Simulation summary

According to r2SCAN, Mo3PtN (Pm-3m) (remark: metallic, and in good metals electrons carry most of the heat) has a ratio of bulk to shear moduli (K/G) of 1.90, a longitudinal sound velocity of 6.51 km/s, a v_t of 3.62 km/s, a mean acoustic wave velocity of 4.03 km/s, a Debye temperature θ_D of 503 K and a κ_min of 1.3 W/mK.

According to r2SCAN, IrLa4Sn8 (Pmm2, no. 25) (remark: metallic, and in good metals electrons carry most of the heat) has a ratio of bulk to shear moduli (K/G) of 1.88, a longitudinal sound velocity of 3.60 km/s, a v_t of 2.01 km/s, a mean acoustic wave velocity of 2.24 km/s, a Debye temperature θ_D of 218 K and a κ_min of 0.45 W/mK.

At the r2SCAN level, AlBS4Zn (I-4, no. 82) shows a ratio of bulk to shear moduli (K/G) of 1.89, a longitudinal sound velocity of 6.32 km/s, a v_t of 3.52 km/s, a mean acoustic wave velocity of 3.92 km/s, a Debye temperature θ_D of 440 K and a κ_min of 1.1 W/mK.

According to r2SCAN+rVV10, C12H25Cl3CuN4 (R3, no. 146) has a ratio of bulk to shear moduli (K/G) of 2.09, a longitudinal sound velocity of 4.44 km/s, a v_t of 2.40 km/s, a mean acoustic wave velocity of 2.68 km/s, a Debye temperature θ_D of 391 K and a κ_min of 1.2 W/mK.

According to r2SCAN, Ba2PdPt3Al4 (P-4m2) (remark: metallic, and in good metals electrons carry most of the heat) has a ratio of bulk to shear moduli (K/G) of 4.41, a longitudinal sound velocity of 3.61 km/s, a v_t of 1.51 km/s, a mean acoustic wave velocity of 1.71 km/s, a Debye temperature θ_D of 184 K and a κ_min of 0.48 W/mK.

According to r2SCAN, Pd6Ge2As (P-62m) (remark: metallic, and in good metals electrons carry most of the heat) has a ratio of bulk to shear moduli (K/G) of 4.19, a longitudinal sound velocity of 4.53 km/s, a v_t of 1.93 km/s, a mean acoustic wave velocity of 2.18 km/s, a Debye temperature θ_D of 262 K and a κ_min of 0.76 W/mK.

According to r2SCAN+U, BaCo(PO4)2 (R-3) has a ratio of bulk to shear moduli (K/G) of 1.40, a longitudinal sound velocity of 5.58 km/s, a v_t of 3.37 km/s, a mean acoustic wave velocity of 3.73 km/s, a Debye temperature θ_D of 483 K and a κ_min of 1.3 W/mK.

According to r2SCAN, IrPdTiZn (I-4m2, no. 119) (remark: metallic, and in good metals electrons carry most of the heat) has a ratio of bulk to shear moduli (K/G) of 2.54, a longitudinal sound velocity of 5.16 km/s, a v_t of 2.62 km/s, a mean acoustic wave velocity of 2.94 km/s, a Debye temperature θ_D of 361 K and a κ_min of 0.98 W/mK.

According to r2SCAN, F6Li2Ru (P42/mnm, no. 136) has a ratio of bulk to shear moduli (K/G) of 1.82, a longitudinal sound velocity of 4.98 km/s, a v_t of 2.81 km/s, a mean acoustic wave velocity of 3.12 km/s, a Debye temperature θ_D of 421 K and a κ_min of 1.2 W/mK.

At the r2SCAN level, CaO6Ta2 (C2/m, no. 12) shows a ratio of bulk to shear moduli (K/G) of 1.91, a longitudinal sound velocity of 5.24 km/s, a v_t of 2.91 km/s, a mean acoustic wave velocity of 3.24 km/s, a Debye temperature θ_D of 403 K and a κ_min of 1.1 W/mK.

According to r2SCAN+rVV10, CsCu3Se4Ti (P21/m, no. 11) has a ratio of bulk to shear moduli (K/G) of 2.35, a longitudinal sound velocity of 2.92 km/s, a v_t of 1.52 km/s, a mean acoustic wave velocity of 1.70 km/s, a Debye temperature θ_D of 176 K and a κ_min of 0.40 W/mK.

At the r2SCAN level, Ti3V3Pd2 (Pmm2) (remark: metallic, and in good metals electrons carry most of the heat) shows a ratio of bulk to shear moduli (K/G) of 2.13, a longitudinal sound velocity of 5.93 km/s, a v_t of 3.18 km/s, a mean acoustic wave velocity of 3.56 km/s, a Debye temperature θ_D of 430 K and a κ_min of 1.1 W/mK.

At the r2SCAN level, CaLa2NiSr (P4/mmm, no. 123) (remark: metallic, and in good metals electrons carry most of the heat) shows a ratio of bulk to shear moduli (K/G) of 2.18, a longitudinal sound velocity of 3.37 km/s, a v_t of 1.80 km/s, a mean acoustic wave velocity of 2.01 km/s, a Debye temperature θ_D of 180 K and a κ_min of 0.35 W/mK.

At the r2SCAN level, CCrNiSi2Y2 (Cm, no. 8) (remark: metallic, and in good metals electrons carry most of the heat) shows a ratio of bulk to shear moduli (K/G) of 1.54, a longitudinal sound velocity of 6.61 km/s, a v_t of 3.90 km/s, a mean acoustic wave velocity of 4.32 km/s, a Debye temperature θ_D of 511 K and a κ_min of 1.3 W/mK.

According to r2SCAN+rVV10, AsBaSe2 (C2, no. 5) has a ratio of bulk to shear moduli (K/G) of 2.97, a longitudinal sound velocity of 3.04 km/s, a v_t of 1.46 km/s, a mean acoustic wave velocity of 1.65 km/s, a Debye temperature θ_D of 156 K and a κ_min of 0.34 W/mK.

According to r2SCAN, hardystonite (Ca2O7Si2Zn) has a ratio of bulk to shear moduli (K/G) of 2.52, a longitudinal sound velocity of 6.69 km/s, a v_t of 3.41 km/s, a mean acoustic wave velocity of 3.82 km/s, a Debye temperature θ_D of 487 K and a κ_min of 1.4 W/mK.

According to r2SCAN, LaAgCu2F8 (I-4) has a ratio of bulk to shear moduli (K/G) of 2.84, a longitudinal sound velocity of 3.85 km/s, a v_t of 1.88 km/s, a mean acoustic wave velocity of 2.12 km/s, a Debye temperature θ_D of 263 K and a κ_min of 0.74 W/mK.

At the r2SCAN level, ordered Hf1.5Ti0.5Cu (P4mm, no. 99) (remark: metallic, and in good metals electrons carry most of the heat) shows a ratio of bulk to shear moduli (K/G) of 2.16, a longitudinal sound velocity of 4.31 km/s, a v_t of 2.30 km/s, a mean acoustic wave velocity of 2.57 km/s, a Debye temperature θ_D of 294 K and a κ_min of 0.73 W/mK.

At the r2SCAN level, Zr4Cu2S (C2/m) (remark: metallic, and in good metals electrons carry most of the heat) shows a ratio of bulk to shear moduli (K/G) of 2.51, a longitudinal sound velocity of 5.38 km/s, a v_t of 2.75 km/s, a mean acoustic wave velocity of 3.08 km/s, a Debye temperature θ_D of 344 K and a κ_min of 0.85 W/mK.

According to r2SCAN, Co7Ge3 (C2/m, no. 12) (remark: metallic, and in good metals electrons carry most of the heat) has a ratio of bulk to shear moduli (K/G) of 2.61, a longitudinal sound velocity of 5.63 km/s, a v_t of 2.83 km/s, a mean acoustic wave velocity of 3.18 km/s, a Debye temperature θ_D of 419 K and a κ_min of 1.2 W/mK.

According to r2SCAN, BaCaMg2Sn2 (P-3m1, no. 164) (remark: metallic, and in good metals electrons carry most of the heat) has a ratio of bulk to shear moduli (K/G) of 1.32, a longitudinal sound velocity of 4.21 km/s, a v_t of 2.59 km/s, a mean acoustic wave velocity of 2.85 km/s, a Debye temperature θ_D of 273 K and a κ_min of 0.54 W/mK.

According to r2SCAN, CrMnRh6 (P4/mmm) (remark: metallic, and in good metals electrons carry most of the heat) has a ratio of bulk to shear moduli (K/G) of 1.78, a longitudinal sound velocity of 6.02 km/s, a v_t of 3.41 km/s, a mean acoustic wave velocity of 3.79 km/s, a Debye temperature θ_D of 473 K and a κ_min of 1.3 W/mK.

At the r2SCAN level, AlCrNiRu (F-43m, no. 216) (remark: metallic, and in good metals electrons carry most of the heat) shows a ratio of bulk to shear moduli (K/G) of 2.07, a longitudinal sound velocity of 6.57 km/s, a v_t of 3.56 km/s, a mean acoustic wave velocity of 3.97 km/s, a Debye temperature θ_D of 508 K and a κ_min of 1.4 W/mK.

According to r2SCAN, Ag4CaLa (Imm2, no. 44) (remark: metallic, and in good metals electrons carry most of the heat) has a ratio of bulk to shear moduli (K/G) of 3.63, a longitudinal sound velocity of 3.40 km/s, a v_t of 1.53 km/s, a mean acoustic wave velocity of 1.72 km/s, a Debye temperature θ_D of 178 K and a κ_min of 0.43 W/mK.